First-principles data

BiTeS (C2/m) by r2SCAN with spin–orbit coupling (remark: The undoped crystal's own electrons and holes change the coefficient by 10 μV/K or more up to 10²⁰ per cm³ at 300 K, up to 10²⁰ at 600 K and up to 10²¹ at 900 K, and the second set's often at heavier doping and lower temperature too. Those values, of which some even have their sign reversed, hang on the overlap, and on giving electrons and holes the same relaxation time. r2SCAN can close a real gap. HSE06 gives these bands no gap) -> ratio of electrical conductivity to relaxation time at 300 K without doping 25 ×10¹⁸ per Ω m s, ratio of electrical conductivity to relaxation time at 600 K without doping 32 ×10¹⁸ per Ω m s, ratio of electrical conductivity to relaxation time at 900 K without doping 42 ×10¹⁸ per Ω m s
Ag$_2$SnTe$_2$Se (Cmc2$_1$, no. 36) by HSE06 with spin–orbit coupling -> ratio of electrical conductivity to relaxation time at 300 K without doping 0.00078 ×10¹⁸ per Ω m s, ratio of electrical conductivity to relaxation time at 600 K without doping 0.089 ×10¹⁸ per Ω m s, ratio of electrical conductivity to relaxation time at 900 K without doping 0.49 ×10¹⁸ per Ω m s